DFT results

- titanium-doped HfO2, monoclinic P21/c polymorph, 6.25% cation-site doping, polar-phase (111) in-plane lattice, ε∥ = 0%, this phase in its lowest-energy epitaxial orientation, single quasirandom Hf30Ti2O64 supercell: r2SCAN+rVV10 (remark: the monoclinic phase is strongly distorted) volume per cation site 34.63 Å³, mean in-plane stress (positive if tensile) 2.4 GPa
- ZrO2:Sc (Pca2₁, 6.25% cation-site substitution, 1.56% of O sites vacant for charge balance), +2% biaxially strained (111) film, disorder represented by a single Zr30Sc2O63 SQS, concerted polarization flip, polar and spacer layers exchanging roles: r2SCAN+rVV10 volume per cation site (at the transition state) 34.36 Å³, calculated band gap (at the transition state) 4.18 eV
- ZrO2:Al (Pca2₁, 6.25% cation-site substitution, 1.56% of O sites vacant for charge balance), (001) epitaxial film, -2% biaxial strain, alloy modeled by one Zr30Al2O63 SQS, polarization reversal of 32 formula units along the lowest path found without constraints: r2SCAN+rVV10 volume per cation site (at the transition state) 32.85 Å³, calculated band gap (at the transition state) 4.13 eV
- wurtzite-type Al0.67Sc0.33N containing Hf at 18.8% of cation sites and charge-balancing cation vacancies at 6.25% of cation sites, fully relaxed Al20Sc16Hf9N48 supercell, one special quasi-random structure: r2SCAN+rVV10 volume per cation site 23.99 Å³, c/a ratio 1.313, mean internal parameter u 0.4589
- AlN (wurtzite), Gd content 33.3% of cation sites, (0001) thin film under +2% biaxial strain, one quasirandom Al32Gd16N48 supercell: r2SCAN+rVV10 volume per cation site 25.95 Å³, c/a ratio 1.502, mean internal parameter u 0.3986, mean in-plane stress (positive if tensile) 4.9 GPa
- orthorhombic Pca2_1 Hf0.5Zr0.5O2 with Al and Ga on 3.12% and 3.12% of the cation sites and compensating V_O on 1.56% of the O sites, stress-free cell, one SQS of composition Hf15Zr15AlGaO63, uniform +P to -P reversal, polar ↔ spacer layers: r2SCAN+rVV10 volume per cation site (at the transition state) 33.38 Å³, calculated band gap (at the transition state) 4.13 eV
- titanium-doped tetragonal-phase ZrO2 (P42/nmc), doping level 6.25% of cation sites, polar-phase (111) in-plane lattice, ε∥ = -3%, this phase in its lowest-energy epitaxial orientation, single quasirandom Zr30Ti2O64 supercell: r2SCAN+rVV10 (remark: the tetragonal cell is distorted, and is tetragonal only on average) volume per cation site 34.04 Å³, mean in-plane stress (positive if tensile) -0.7 GPa
- wurtzite ZnO with Mg on 50% of the cation sites, with the dopants filling adjacent basal planes in turn, stress-free, Zn24Mg24O48 cell, uniform polarization reversal through the layered hexagonal structure: r2SCAN+rVV10 volume per cation site (at the transition state) 22.71 Å³, c/a ratio (at the transition state) 1.367, calculated band gap (at the transition state) 2.31 eV
- AlN (wurtzite), Sr content 25% and Hf content 25% of cation sites, fully relaxed Al24Sr12Hf12N48 supercell, one special quasi-random structure: r2SCAN+rVV10 volume per cation site 27.13 Å³, c/a ratio 1.524, mean internal parameter u 0.3964
- orthorhombic antipolar HfO2 (space group No. 61, Pbca) containing aluminum on 6.25% of its cation sites and charge-balancing oxygen vacancies on 1.56% of its O sites, polar-phase (111) in-plane lattice, ε∥ = +2%, this phase in its lowest-energy epitaxial orientation, single quasirandom Hf30Al2O63 supercell: r2SCAN+rVV10 volume per cation site 33.29 Å³, mean in-plane stress (positive if tensile) 7.4 GPa
- Pca2₁ Hf0.5Zr0.5O2 with 6.25% Ge on the cation sites, polar-phase (111) in-plane lattice, ε∥ = -1%, this phase in its lowest-energy epitaxial orientation, single quasirandom Hf15Zr15Ge2O64 supercell: r2SCAN+rVV10 volume per cation site 33.03 Å³, mean in-plane stress (positive if tensile) -4.2 GPa
- wurtzite AlN with Ca on 8.33% of the cation sites and Hf on 8.33% of the cation sites, stress-free, one quasi-random Al40Ca4Hf4N48 cell, uniform polarization reversal through the layered hexagonal structure: r2SCAN+rVV10 volume per cation site (at the transition state) 21.23 Å³, c/a ratio (at the transition state) 1.274, calculated band gap (at the transition state) 2.47 eV